Formula, Symmetry, Case, Theory, Remark, Result
monoclinic HfO₂, P2₁/c, "silicon-hydrogen pair (Si_Hf–Hᵢ), net spin 0 μB at charge +1 and 1 μB at charge 0", HISS, one charge is never the lowest (negative U); the host also self-traps holes; such values missed their lab check, "vertical PL energy, valence band hole captured by the defect at q = 0 1.97 eV"
reaction Si(CH3)2(OCH(CH2N(CH3)2)(CH3))* → dmap* + Si(CH3)2* on Ni(111), -, dmap: 1-dimethylamino-2-propoxide, r²SCAN+rVV10//rev-vdW-DF2, not checked against measurements, ΔE_rxn (species adsorbed separately) 0.01 eV
reaction Ti(NH3)CpCl* → TiCpCl* + NH3* on N/Ti-terminated TiN(100), -, -, harmonic transition-state theory on optB88-vdW//rev-vdW-DF2, the same calculation in rev-vdW-DF2 missed its lab check on barriers, log10(k_f/s⁻¹) at 200 °C 12.2; log10(k_f/s⁻¹) at 300 °C 12.3; log10(k_f/s⁻¹) at 400 °C 12.4; log10 of the reverse reaction rate per site in s⁻¹ at unit coverages and 300 °C 9.5
wurtzite GaN, P6₃mc, "cadmium-magnesium pair (Cd_Ga–Mg_Ga), charge 0, spin 1, about Cs symmetry, nucleus: N with 2 Ga at 1.92 Å, 1 Mg at 2.06 Å and 1 Cd at 2.21 Å, with the most spin", r²SCAN on HSE06 geometries, in a test radical the isotropic part was over 25% off the all-electron value, a_iso(¹⁴N) 16.5 MHz; nitrogen-14 anisotropic hyperfine parameter (A∥ − a)/2 11.2 MHz
amorphous indium zinc oxide with an atomic In:Zn ratio of 1:5, -, "Zn atom (bonded to 4 O; 3.37 Å from the defect) at interstitial H (charge -1; as H on metal; nearest metals Zn at 1.6 Å, Zn at 1.7 Å, Zn at 2.4 Å, Zn at 2.5 Å and In at 3.1 Å)", r2SCAN meta-GGA, such values missed their lab check; a learned potential made the glass; usually not the lowest form at this charge, C_Q(⁶⁷Zn) -9.7 MHz; electric field gradient asymmetry parameter 0.76
perovskite BaZrO₃ with 1 substitutional Zr_Ba and 1 V_Ba in 8 formula units, -, "lowest arrangement found, stress-free, space group Pmm2, pseudocubic axes a ≤ b ≤ c", DFT-LDA, the same calculation in PBEsol on the r2SCAN+rVV10 structure missed its lab check, optical relative permittivity parallel to a 5.02; b-axis optical permittivity 4.94; optical dielectric constant along the c axis 4.73
"hydroxylated m-ZrO₂(1̄11) with 2.3 terminal OH, 2.3 bridging OH and 2.3 H₂O per nm²", -, "C atom (in C9H24HfN3; bonded to 3 H and C; one of 3 alike) of the adsorbed product of the step O-H* + Hf(NEtMe)4 → O-Hf(NEtMe)3* + HNEtMe, coverage 0.75 per nm²", HSE06 ΔSCF on r²SCAN+rVV10 geometries, not checked against measurements; the product may have lower forms, C 1s core-level shift (CLS) relative to the C atom with 3 H and one C as nearest neighbors in the free Hf(NEtMe)4 molecule -0.59 eV
an extra Ag atom in amorphous Si3N4, -, mean over cells' lowest sites, r²SCAN+rVV10 on r²SCAN geometries, not checked against measurements; a learned potential made the glass; the guest binds to a flaw of the glass in some cells; charge or spin leaves the guest in some cells; inside a band, (2+/1+) double donor level above the valence band -0.37 eV
surface reaction AlH(CH₃)₂* + RuCl₄* ⟶ AlH(CH₃)₂Cl* + RuCl₃* on the Al/Ru-terminated RuAl(110) slab, -, -, harmonic transition-state theory on rev-vdW-DF2, "this method missed its lab check on barriers; close to its periodic image, so may depend on the cell's size; the barrier may be too low, as DFT didn't follow the whole path", "log10 of the forward rate constant in s⁻¹ at 200 °C, per site at unit coverages 3.5; log10 of the forward rate constant in s⁻¹ at 300 °C, per site at unit coverages 5.2; log10 of the forward rate constant in s⁻¹ at 400 °C, per site at unit coverages 6.3; log10 of the reverse reaction rate per site in s⁻¹ at unit coverages and 300 °C 11.8"
amorphous indium gallium oxide with an atomic In:Ga ratio of 1:5, -, "O atom (bonded to 1 In and 2 Ga; 3.13 Å from the defect) at interstitial H (charge +1; as a hydroxyl; nearest metals Ga at 2.5 Å, Ga at 2.6 Å, In at 2.8 Å, Ga at 2.8 Å and Ga at 2.8 Å)", r2SCAN meta-GGA, "not checked against measurements; a learned potential made the glass; includes a lasting rearrangement of the glass; without the cell's charged background, about 0.2 eV higher per unit of positive charge; with the core hole its sign may differ", initial-state ΔBE(O 1s) vs. the O mean in the defect-free film 0.42 eV; defect-induced initial-state shift in the O 1s binding energy of the same atom -0.03 eV
interstitial H in amorphous InGaZnO4 of low density (4.75 g/cm³), -, "168-atom sample no. 8, Fermi level at the conduction band minimum, against ½H2", HISS, "a learned potential made the glass; the activation energy is too high, to judge by measurements", "sum of the lowest formation energy and the long-range migration barrier, charge +1 0.83 eV"
otherwise clean InAs(110), -, "reaction Cl* + H* → HCl(g) (recombinative desorption) at two top atoms that face each other across a trough (In-Cl and As-H), 1.57 nm² cell", r²SCAN+rVV10, -, transition-state interatomic distance of the Cl–H bond made in the reaction 1.49 Å; TS bond length of the As–H bond that is cleaved 1.91 Å; TS bond length of the In–Cl bond that is cleaved 2.76 Å; lower bound on the imaginary frequency of the transition state 97 cm-1
amorphous indium gallium oxide with an atomic In:Ga ratio of 1:2, -, "In atom (bonded to 6 O; to 5 O without the defect; 2.01 Å from the defect) at an O vacancy with two H 3.5 and 4.1 Å away (charge 0; as two H on metals; the missing O was bonded to 1 In and 2 Ga; the metals nearest to the vacant site are Ga at 2.0 Å, In at 2.0 Å, Ga at 2.3 Å, In at 3.0 Å and In at 3.5 Å)", r2SCAN meta-GGA, not checked against measurements; a learned potential made the glass; with the core hole its sign may differ, initial-state ΔBE(In 1s) vs. the In mean in the defect-free film 0.10 eV; defect-induced initial-state shift in the In 1s binding energy of the same atom 0.11 eV
ZrSi₂, Cmcm, "Cu impurity, rich limits set by the pure elements or spontaneous vacancies, ignoring other compounds", RPBE on r²SCAN geometries, not checked against measurements, "equilibrium activation energy for diffusion by the interstitial mechanism, relative to its most stable site (Zr-rich limit) 3.54 eV; equilibrium activation energy for diffusion by the interstitial mechanism, relative to its most stable site (Si-rich limit) 2.72 eV"
InAl3As4, P-43m, "Cr on Al's site, an ordered alloy", HSE06 hybrid DFT, a charge may not be stable; this method missed its lab check, "maximum stable charge state, q_max 1 e; minimum stable charge state -2 e"
2H-WSe2, P63/mmc, "Ta on W's site next to interstitial H, 2H polytype, at the measured lattice, charge 0, atom: W with 1 H at 1.89 Å and 6 Se at 2.52 to 2.56 Å, 1.9 Å from the defect", HSE06 ΔSCF on r²SCAN geometries, "such values missed their lab check, which had only other elements", ΔBE(W 4f) vs. defect-free bulk 0.33 eV
ScAl₇N₈, Cm, "substitutional rhenium impurity at the aluminum site, an ordered alloy, on the 2a site with 4 N neighbours at a mean 1.91 Å", r²SCAN with HSE06 band edges, a charge may not be stable; the carriers may be the host's own, "maximum stable charge state, q_max 4 e"
the product complex of the gas-phase ligand exchange HfI4 + Al(N(CH3)2)3 → Hf(N(CH3)2)I3 + Al(N(CH3)2)2I, -, singlet, ωB97X-D3(BJ), -, hafnium–iodine distance for the bond that the reaction cleaves 4.34 Å; Mayer bond order of the Hf–I bond broken in the reaction 0.00; aluminum–nitrogen distance for the bond that the reaction cleaves 1.94 Å; Mayer bond order of the Al–N bond broken in the reaction 0.60; separation of the hafnium and nitrogen atoms between which the reaction forms a bond 2.24 Å; Mayer bond order (MBO) of the Hf–N bond created during the reaction 0.67
B_Mo in a-Mo₂C, -, mean over sites, PBEsol on r²SCAN geometries, not checked against measurements; a learned potential made the glass, E_sub (vs. bulk B and bulk Mo) 0.91 eV
[Ge(OH)₄](aq) + C₆H₆O₃ ⇌ [Ge(C₆H₅O₃)(OH)₃(H₂O)](aq), -, "ligand, in any protonation state: maltolate", r²SCAN-D4/SMD//B3LYP-D4 with 12 explicit outer waters, "not checked against measurements, and ωB97M-V/SMD's mean absolute error on binding constants is 2.5 log units", log K value for the reaction at 25 °C 7.4
Si2N2O, Cmc21, "F on O's site next to P on Si's site, charge -1, spin 1/2, about C1 symmetry, nucleus: O with 2 Si at 1.59 to 1.62 Å, 2.84 Å from the atom with the most spin", r²SCAN on HSE06 geometries, this charge is never the stable one; in a test radical the isotropic part was over 25% off the all-electron value, ¹⁷O isotropic hyperfine coupling constant -28.9 MHz; A_dip(¹⁷O) (A∥ = A_iso + 2A_dip) -6.62 MHz
bare W(110), -, "Cl atom (in Cl3Ti; bonded to Ti) of the adsorbed product of the step TiCl4 → TiCl3* + Cl*, coverage 0.88 per nm²", r²SCAN+rVV10, the product may have lower forms, bond distance R(Cl–Ti) 2.22 Å; height relative to the topmost heavy atom of the surface before adsorption 3.8 Å
alpha-quartz SiO₂, P3₂21, "phosphorus-hydrogen pair (P_Si–Hᵢ), net spin 1 μB at charge +1 and 0 μB at charge 0, in a metastable form at charge 0", HSE06 hybrid DFT, it has rearranged away from the named sites; one charge is never the lowest (negative U), (1+/0) donor level above the valence band 2.74 eV; donor ionization energy (1+/0) 5.09 eV
"F_O-doped Zn₂SnO₄ (P₄₁₂₂) at 1.56% O-site occupancy, 7.7×10²⁰ cm⁻³", -, "periodic array of neutral dopants, site beside 3 Zn and 1 Sn, at the undoped r2SCAN lattice, site symmetry 1, no spin-orbit coupling", TASK on r²SCAN geometries, "not checked against measurements; another form is close in energy, and other methods may prefer it", number of free electrons donated by each dopant atom 1
α-Al₂O₃, -, "calcium-vacancy pair (Ca_Al–V_Al), in its lowest form at each charge", DD-r²SCAN, the supercell may bias an open shell's anisotropy; not checked against measurements, "biaxial strain coefficient of the formation energy ((001) plane, tensile strain positive) in charge state -3, Fermi energy at the valence-band maximum -664 meV/%; strain derivative of the defect formation energy for uniaxial stress along [100] (tensile strain positive), charge state -3, E_F at the VBM, minimum over defect orientations -279 meV/%; maximum strain derivative of the defect formation energy over orientations, uniaxial tension along [100], charge state -3, Fermi level at the VBM -171 meV/%"
cubic BAs, F-43m, "Si migration by the vacancy mechanism, path: the lowest for long-range travel, on B's site, paired with a vacancy of B, charge -2", HSE06 hybrid DFT, not checked against measurements, "E_mig 3.79 eV; migration volume (positive if pressure raises the barrier) 2.1 Å3; minimum ∂E_m/∂ε_biax over orientations, (001) plane, tensile strain positive -107 meV/%; maximum ∂E_m/∂ε_biax over orientations, (001) plane, tensile strain positive 84 meV/%; lowest (signed) strain coefficient of the migration energy among orientations, under uniaxial tension along [110] -58 meV/%; maximum strain derivative of the migration barrier over orientations, uniaxial stress along [110] (tensile strain positive) 67 meV/%"
"aqueous cleavage of the Sn-O bond of Sn(OH)3-OGa(OH)2(H2O) (a cluster model of an oxide of In, Ga, Zn or Sn, such as IGZO or ITO) by water", -, "3 further explicit waters, in pure water, hydrolysis", B3LYP-D4/C-PCM, "this method missed its lab check; the metal has fewer neighbors than in many solids, so may react far more easily than its film; the metal may hold too few waters; ωB97M-V's barriers on metals are below measured ones; forms with a further bridge, which can be much lower, were left out", rise in G at 25 °C evaluated between the same two points as the ωB97M-V barrier 41.3 kJ/mol
4-atom palladium nucleus on the clean NiAl(110) surface, -, lowest flat-lying form, r²SCAN+rVV10, -, "r_min(Pd-Pd) within the cluster 2.77 Å; d_min to surface Al 2.41 Å; net atomic charge summed over the cluster, Bader method -3.30 e; net spin magnetisation of the cluster by Hirshfeld partitioning 0.0 Bohr magnetons; adhesion energy of the cluster to the support, without cluster relaxation energy (positive = attractive) 12.21 eV"
TiAl, P4/mmm, "(1 1 0) slab, L10 structure, 16.9 Å slab, relaxed in the 1×1 cell, cut between atomic planes 1.41 Å apart, with Al outermost on one side and Ti on the other, on the side cut with Al outermost, for the outermost Al atom", r2SCAN meta-GGA, r2SCAN probably overstates the clean faces' magnetism, atomic displacement along the outward surface normal from the bulk-truncated position -0.09 Å; lateral displacement relative to the bulk-terminated position 0.00 Å; Bader charge -0.47 e; minimum Al-Al distance 2.71 Å; atomic magnetic moment 0.00 Bohr magnetons
Mo2C, Pbcn, In on C's site, PBEsol on r²SCAN geometries, not checked against measurements, dissolution energy of In with bulk In and diamond as reference states 7.86 eV
4H-SiC, P63mc, "Cl on C's site next to Mg on Si's site, 4H polytype, charge 0, spin 1/2, on the hexagonal site of C and the quasi-cubic site of Si, about C1 symmetry, nucleus: Cl with 3 Si at 2.21 to 2.47 Å and 1 Mg at 2.32 Å, part of the defect, 2.47 Å from the atom with the most spin", HSE06 hybrid DFT, "the sign means little, as η is near 1", eQV_zz/h for ³⁵Cl 18.5 MHz; asymmetry parameter η 0.94
amorphous phase of In-Ga-Zn-O with 2:3:1 cation stoichiometry, -, "Ga atom (bonded to 4 O; 2.89 Å from the defect) at interstitial H (charge -1; as H on metal; nearest metals Ga at 1.6 Å, In at 1.9 Å, Ga at 2.9 Å, In at 3.3 Å and Ga at 3.4 Å)", LAK on r²SCAN geometries, such values missed their lab check; a learned potential made the glass; usually not the lowest form at this charge; includes a lasting rearrangement of the glass, ⁷¹Ga C_Q 16.0 MHz